Calculations on MoN2W (#164) (+1% biaxial strain in the (11-20) plane) with PBEsol yield a lattice constant a of 2.845 Å, a lattice constant c of 5.745 Å, a density of 12.80 g/cm³, a mean distance to the nearest neighbour of 2.174 Å, a shortest distance from W to its first shell of neighbours of 2.172 Å and a longest distance from W to its first shell of neighbours of 2.175 Å. Calculations on MgTe (#216) with PBE yield a hole mass (harmonic mean over directions) of 0.417 m_e. Calculations on CoPtNi2 (Pmmm) with EAM (force field) (remark: without LO-TO splitting) yield a highest zone-center phonon frequency of 294 cm-1. Calculations on Pb2SbNbO6 (P4/mmm) with PBEsol yield a lattice constant a of 4.113 Å, a lattice constant c of 8.270 Å, a density of 8.606 g/cm³ and a mean distance to the nearest neighbour of 2.199 Å. With HSEsol, we obtain for HfO9Pb3Ti2 (#65) (at 4 GPa) a computed smallest direct gap of 3.254 eV. Calculations on C3GeSi3Sn (#156) (+1.6% uniaxial strain along [11-20]) with LDA yield a computed band gap of 0.00 eV. With mBJ, we obtain for NaYZr2O6 (Fm-3m) a mean electron effective mass of 0.68 m_e. Calculations on Al4SSeTe2 (#6) (+1% biaxial strain in the (100) plane) with PET-OMat-S (machine-learned potential) yield a volume of 29.3 Å³/atom. With PET-OMat-S (machine-learned potential), we obtain for GeSiW (#107) (-1% biaxial strain in the (001) plane) a volume of 14.3 Å³/atom. Calculations on HgS4Zn3 (#6) (at 4.5 GPa) with PBE0@PBE yield a computed band gap of 3.15 eV. Calculations on AlBGa2P4 (#160) with PBEsol yield a volume of 18.0 Å³/atom. Calculations on C2MoSi (#186) with r2SCAN+rVV10+SOC yield a formation energy of 0.23 eV/atom. With PBEsol, we obtain for Al3GaO6 (#146) (+1% uniaxial strain along [0001]) (remark: doubtful) a hole mass (harmonic mean over directions) of 1.784 m_e. Calculations on Ag2Br6Se (#225) with SCAN yield a computed band gap of 1.35 eV. With revPBE, we obtain for CoCuIn3 (#156) (+2% biaxial strain in the (11-20) plane, other dimensions held) a density of states within about 0.2 eV of the Fermi level of 0.424 states/eV per atom. Calculations on Mg3O4Zn (#221) (-0.8% biaxial strain in the (001) plane) with PBE yield a volume of 9.7 Å³/atom.